First-principles data

| Crystal | Symmetry | Case | Method | ΔH_f [eV/atom] |
|---|---|---|---|---|
| orthorhombic VBaNaS4 | Ama2 | - | DFT-PBE | -1.32 |
| MnPbAs | P4/nmm | - | DFT-r2SCAN | -0.19 |
| monoclinic Ru3HfSr4O12 | P21/c | - | DFT-r2SCAN | -2.45 |
| orthorhombic CuMn2NaAs2 | Amm2 | - | DFT-r2SCAN | -0.46 |
| monoclinic cadmium disulfate | P21/c | - | DFT-r2SCAN | -1.42 |
| monoclinic NiNa2IO6 | C2/c | - | r2SCAN+U | -1.14 |
| triclinic Co2YB2 | P-1 | no spin | DFT-PBE | -0.54 |
| cubic GaTiRh2 | Fm-3m | - | DFT-r2SCAN | -0.92 |